PBEsol run on intermetallic Ta3Cu2 (I4/mmm) finished: bulk modulus B0 = 198 GPa
LAK run on BaHTeI (P63mc) finished: ΔEf = -1.22 eV per atom
SCAN run on Ti4AlGeC2 (P-6m2) (remark: doubtful: it includes the strain energy of another functional's geometry) finished: ΔEf = -0.88 eV per atom
PBEsol run on MgCu2-type PuNi2 (remark: doubtful: the cell is unstable against strain in DFT) finished: aggregate compressional wave velocity VP = 4.056 km s⁻¹, transverse elastic wave velocity in the polycrystal = 2.073 km s⁻¹, θD from elastic constants = 285.5 K
SevenNet-0 (machine-learned potential) run on intermetallic Ni2CuIn4 (R-3m) finished: bulk modulus B0 = 78 GPa
rVV10 run on HfVSe3Te (P3m1) finished: calculated electronic band gap = 0.00 eV
RPA@r²SCAN run on Al2B2N3As (Imm2) finished: ΔEf = -0.46 eV per atom
HSE06 run on intermetallic Ca5Au4Mg (P4/mmm), [001] axis strained uniaxially by +1.2% finished: average DOS within approximately ±0.2 eV of the Fermi level = 0.471 states/eV per atom
r²SCAN run on Fe3Al (triiron aluminide) (I4/mmm), under biaxial strain of -2% in the (001) plane finished: average DOS within approximately ±0.2 eV of the Fermi level = 0.725 states/eV per atom, spin polarisation near the Fermi level = -44.16 %, highest spin moment of any atom = 2.565 Bohr magnetons; vs experiment: unstrained Fe3Al (Fm-3m): ordered moment 2.14 μB (for Fe, Fe I site)
PET-OMAD-S (machine-learned potential) run on CuCdHgGaSe4 (I-4) (remark: without LO-TO splitting) finished: top zone-centre optical mode = 224 cm-1
r²SCAN run on Fe3Pb (P63/mmc), on the lattice of Fe3Sn finished: calculated electronic band gap = 0.00 eV
PBEsol run on lanthanum molybdenum oxide LaMoO4 (I41/a) finished: ΔEf = -2.68 eV per atom
optPBE-vdW run on intermetallic CoAu3In3Sn (Pmm2), spins antiparallel between neighbouring (001) planes finished: average DOS within approximately ±0.4 eV of the Fermi level = 0.556 states/eV per atom, highest spin moment of any atom = 0.721 Bohr magnetons
PBEsol run on intermetallic Fe3Ru5 (P2/m) finished: mean atomic volume = 12.3 Å3/atom
PBEsol run on intermetallic Sr2AgAuBi2 (P-4m2), [100] axis strained uniaxially by +2% finished: mean atomic volume = 29.6 Å3/atom
PBEsol run on intermetallic PdPt5 (C2/m), at 5 GPa finished: mean atomic volume = 14.7 Å3/atom
mTASK run on Gd3Al5O12 (Ia-3d), on the lattice of Gd3Ga5O12 finished: highest spin moment of any atom = 6.776 Bohr magnetons
r²SCAN+D3(BJ) run on tungsten selenide W5Se2 (I4/mmm) finished: elastic modulus C33 = 122.5 GPa, elastic modulus C44 = 6.09 GPa, νH = 0.337
PBEsol run on intermetallic Ba2AgAuIn (Imm2) finished: calculated electronic band gap = 0.00 eV
SevenNet-0 (machine-learned potential) run on HfGeO4 (hafnium germanate) (Cmmm) finished: ΔEf = -2.56 eV per atom
evGW0@PBEsol run on C20H14N4 (P-1) finished: calculated smallest direct gap = 4.085 eV
PBEsol run on GdSbO4 (P2/c) (remark: without LO-TO splitting) finished: top zone-centre optical mode = 706 cm-1
SevenNet-0 (machine-learned potential) run on intermetallic Hf4FeGa (P4/mcc) (remark: without LO-TO splitting) finished: top zone-centre optical mode = 244 cm-1
PBEsol run on copper platinum cobalt oxide CuPtCo2O4 (P2/c) finished: mean atomic volume = 9.9 Å3/atom
PBEsol run on Pb3GeO8 (P2) finished: calculated electronic band gap = 0.00 eV
HSE06 run on intermetallic Co4Pd3Ni3 (P3m1), [11-20] axis strained uniaxially by +2% finished: average DOS within approximately ±0.2 eV of the Fermi level = 0.298 states/eV per atom, spin polarisation near the Fermi level = -24.35 %, highest spin moment of any atom = 2.279 Bohr magnetons
DSH run on C12H14N4O6Zn (P-1) finished: calculated smallest direct gap = 6.257 eV
GFN1-xTB (tight binding) run on intermetallic Rh7Ag (Fm-3m) finished: bulk modulus B0 = 178 GPa
LDA run on intermetallic TaRu2Co (Pmm2) (remark: doubtful: it includes the strain energy of another functional's geometry) finished: ΔEf = -0.20 eV per atom
r²SCAN run on InB2NSb2 (P3m1) finished: bulk modulus B0 = 98 GPa
PBE+U run on lutetium manganese iron oxide LuMn6FeO12 (C2/m) finished: ΔEf = -2.15 eV per atom
r²SCAN+D3(BJ) run on C10H14O4Pt (P-1), at 2 GPa (remark: doubtful: two programs disagree under rVV10) finished: effective mass of electrons = 2.22 m0